Simulation summary

Bi1 Cu1 S3 Sr1 (No. 11), (010)-oriented surface, thickness t = 7.9 Å by PBEsol+D3(BJ) (remark: doubtful: it includes the strain energy of another functional's geometry) -> surface energy 0.98 J/m²
Bi2 Mg1 Sr2 (No. 36), (100)-oriented surface, thickness t = 4.9 Å by r²SCAN+SOC (remark: doubtful: it includes the strain energy of another functional's geometry) -> surface energy 0.64 J/m²
Au1 Pd4 Sc1 (No. 65), (100)-oriented surface, thickness t = 6.0 Å by r2SCAN meta-GGA -> surface energy 1.67 J/m²
Mn1 Ni1 Sn1 (No. 194), (11-20)-oriented surface, thickness t = 4.3 Å by PET-OMat-S (machine-learned potential) -> surface energy 1.03 J/m²
Sn1 Te3 (No. 129), (001)-oriented surface, thickness t = 12.9 Å by DFT (PBEsol) -> surface energy 0.16 J/m²
Al2 Cr1 Mn1 (No. 99), (110)-oriented surface, thickness t = 10.2 Å by DFT (PBEsol) -> surface energy 2.09 J/m²
Ta1 W2 (No. 12), (001)-oriented surface, thickness t = 12.1 Å by vdW-DF-cx (remark: doubtful: it includes the strain energy of another functional's geometry) -> surface energy 3.97 J/m²
Rh3 Ru1 (No. 194), (0001)-oriented surface, thickness t = 4.3 Å by HSE06 hybrid DFT (remark: doubtful: it includes the strain energy of another functional's geometry) -> surface energy 2.29 J/m²
Heusler TiPd2In, (110)-oriented surface, thickness t = 6.7 Å by DFT (PBEsol) -> surface energy 1.50 J/m²
Au1 Bi2 Cs3 Rb2 (No. 166), (10-10)-oriented surface, thickness t = 9.1 Å by DFT (PBEsol) -> surface energy 0.30 J/m²
Cu1 Mg1 P1 (No. 189), (10-10)-oriented surface, thickness t = 5.4 Å by r2SCAN meta-GGA -> surface energy 1.22 J/m²
TaW2MoN4 (P-6m2), (11-20) surface, 4.3 Å film by PET-OMat-S (machine-learned potential) -> surface energy 2.21 J/m²
Sb1 Sc1 Sr1 (No. 129), (100)-oriented surface, thickness t = 9.0 Å by PET-OMat-S (machine-learned potential) -> surface energy 0.64 J/m²
Mn1 Pd4 Ti3 (No. 123), (110)-oriented surface, thickness t = 6.5 Å by r2SCAN meta-GGA (remark: doubtful) -> surface energy 1.66 J/m²
As1 Ti2 (No. 62), (001)-oriented surface, thickness t = 8.1 Å by r²SCAN+SOC (remark: doubtful: it includes the strain energy of another functional's geometry) -> surface energy 1.85 J/m²
Al1 Au2 (No. 141), (001)-oriented surface, thickness t = 22.8 Å by PET-OMAD-S (machine-learned potential) -> surface energy 0.71 J/m²
Pd2 Sb1 Sr1 (No. 62), (010)-oriented surface, thickness t = 10.6 Å by DFT-LDA (remark: doubtful: it includes the strain energy of another functional's geometry) -> surface energy 1.33 J/m²
In2 Ta1 Ti1 (No. 123), (110)-oriented surface, thickness t = 8.3 Å by SevenNet-0 (machine-learned potential) -> surface energy 1.17 J/m²
Rh5 Ti1 Zn2 (No. 139), (100)-oriented surface, thickness t = 5.9 Å by r2SCAN meta-GGA -> surface energy 2.28 J/m²
α-cristobalite SiO2 (P41212), (001) surface, 7.0 Å film by r²SCAN-L -> surface energy 2.13 J/m² [measured: SiO2 (amorphous): mean surface energy = 0.26 J/m² (296 K, total surface energy, anhydrous, heat of solution)]
UOs2 (P63/mmc), (10-10) surface, 4.7 Å film by BEEF-vdW (remark: doubtful: it includes the strain energy of another functional's geometry) -> surface energy 2.51 J/m²
Bi2 Ir1 Sc4 (No. 140), (101)-oriented surface, thickness t = 12.3 Å by HSE06 hybrid DFT (remark: doubtful: it includes the strain energy of another functional's geometry) -> surface energy 1.17 J/m²
ZrNiAl-type GdPdAl, (10-10)-oriented surface, thickness t = 6.2 Å by PET-OMat-S (machine-learned potential) -> surface energy 1.05 J/m²
Ca1 F4 Mg1 (No. 15), (010)-oriented surface, thickness t = 10.8 Å by r2SCAN meta-GGA -> surface energy 0.62 J/m²